DFT results

| Compound | Space group | Theory | Estimated energy of Ce³⁺'s lowest 4f-5d absorption [eV] |
|---|---|---|---|
| TaSrRb2O3N | Pc, #7 | r2SCAN+U ΔSCF, scaled to measurement | 2.15 |